crystal & symmetry & functional & K0 [GPa] \\
\hline
BeMgSi2As4 & I-42m & BEEF-vdW & 66 \\
ScNbO4 (scandium orthoniobate) & F-43m & SevenNet-0+D3(BJ) (machine-learned potential) & 72 \\
SrCaAu2As2 & Imm2 & SevenNet-l3i5 (machine-learned potential) & 53 \\
InGaAl2B2Sb6 & Cm & PET-OMat-S (machine-learned potential) & 52 \\
Mg3Y3PdSi2 & P-62m & PBEsol & 78 \\
Cu6Ga2N & Fm-3m & r²SCAN & 139 \\
K3AuI2 & I4/mmm & PBEsol & 12 \\
ZrZnGa & F-43m & PBEsol & 106 \\
Ag9Au & P4/mmm & PBEsol & 125 \\
B4AsP3 & P-43m & GFN1-xTB (tight binding) & 159 \\
CoPt4Ni & P4/mmm & EAM (force field) & 244 \\
Na2AgSn & F-43m & LDA & 43 \\
CdHgZnSe3 & Pmm2 & PBEsol & 55 \\
Ti3Mo2Al & P4/mmm & PBEsol & 154 \\
Rb2PdF2Cl2 & Pmm2 & PBEsol & 16 \\
LaZn & Pm-3m & rev-vdW-DF2 & 49 \\
Mg3HgTe4 & Cmmm & SevenNet-l3i5 (machine-learned potential) & 47 \\
Mo2SiGe & Pmmm & PET-OMAD-S (machine-learned potential) & 198 \\
MnCoAl & P4/nmm & PBEsol & 206 \\
Mg2In2BrCl5 & I4/mmm & PBEsol & 36 \\
Ti2InS & R3m & PBEsol & 111 \\
Ra3BaO4 & Cmmm & optPBE-vdW & 65 \\
Fr4CuBr3 & Cmmm & PBEsol & 11 \\
CaO4Br2 & Ccce & rVV10 & 37 \\